First-principles data

Crystal & Space group & Case & Functional & Remark & Result \\
\hline
WHfTaC3 & Imm2 & - & PET-OMAD-S (machine-learned potential) & - & ΔEf -0.5 eV atom⁻¹ \\
CsLi2Cl3 (cesium lithium chloride) & P-4m2, #115 & - & HSE06 & - & lattice parameter along the a axis 4.049 Å; unit-cell edge length c 9.379 Å; D_calc 2.734 g/cm3; mean nearest-neighbour (NN) spacing 2.594 Å; mean interatomic distance between chlorine and its 2 nearest neighbouring atoms 2.421 Å \\
KAlTe2 (potassium aluminum telluride) & I-42d, #122 & - & LDA & - & ΔEf -0.7 eV atom⁻¹ \\
MgCd3SeTe3 & Pm, #6 & - & PBEsol & - & bulk modulus B0 42 GPa \\
Na3VS3Se & R3m, #160 & - & vdW-DF3-opt1 & - & computed band-gap energy 1.8 eV \\
InGeTe2 & R-3m, #166 & ε_biax = +3% in the (0001) plane & PBEsol & - & resistivity ρ at 300 K 41 micro-ohm cm \\
HgMgZnS3 (mercury magnesium zinc sulfide) & Cm, #8 & - & PBEsol & - & volume 22 Å³ per atom \\
Mg3TiAg4 & P4/mmm & - & SOGGA & without LO-TO splitting & ω_max(Γ) 269 cm⁻¹ \\